Simulation summary

| Compound | Space group | Case | Method | Result |
|---|---|---|---|---|
| Ta3Au2 | I4/mmm | - | PET-OMAD-S (machine-learned potential) | minimum optical phonon frequency ω_min at the Γ point (imaginary modes negative) 86.81 cm^-1 |
| Pb4CdSTe4 | R-3m | at 4 GPa | r2SCAN | minimum optical phonon frequency ω_min at the Γ point (imaginary modes negative) 35.67 cm^-1 |
| LiCuIn2Te4 | I-42m | - | r2SCAN+D3(BJ)-ATM | minimum optical phonon frequency ω_min at the Γ point (imaginary modes negative) 45.92 cm^-1 |
| 1T-TiS2 | - | shear strain of +2.25% between the [11-20] and [1-100] directions | rVV10 | minimum optical phonon frequency ω_min at the Γ point (imaginary modes negative) 104.5 cm^-1 |
| wurtz-kesterite Ag2ZnSiS4 | - | -2% [001] uniaxial strain | PBEsol | minimum optical phonon frequency ω_min at the Γ point (imaginary modes negative) 36.93 cm^-1 |
| PbSnSe2 | P4/mmm, no. 123 | - | PET-OMAD-S (machine-learned potential) | minimum optical phonon frequency ω_min at the Γ point (imaginary modes negative) -43.65 cm^-1 |
| hexagonal CdTe | - | -0.5% [0001] uniaxial strain | LDA | minimum optical phonon frequency ω_min at the Γ point (imaginary modes negative) 26.04 cm^-1 |
| YNbO4 | P2/c, no. 13 | - | r2SCAN | minimum optical phonon frequency ω_min at the Γ point (imaginary modes negative) 138.2 cm^-1; average ε∞ 4.548; isotropically averaged refractive index n(λ → ∞) 2.133 |
| BSi2As | I-42d, no. 122 | -0.5% equibiaxial strain in (100) | r2SCAN | minimum optical phonon frequency ω_min at the Γ point (imaginary modes negative) 157.9 cm^-1 |
| NbPt | P2/m | on the lattice of NbCu | r2SCAN | minimum optical phonon frequency ω_min at the Γ point (imaginary modes negative) 101.1 cm^-1 |
| ordered Mg0.5Cd0.5S | P4/mmm, no. 123 | - | rev-vdW-DF2 | minimum optical phonon frequency ω_min at the Γ point (imaginary modes negative) 78.98 cm^-1 |
| ordered Si0.5Ge0.125Sn0.375 | Cm, no. 8 | - | SevenNet-l3i5 (machine-learned potential) | minimum optical phonon frequency ω_min at the Γ point (imaginary modes negative) 73.01 cm^-1 |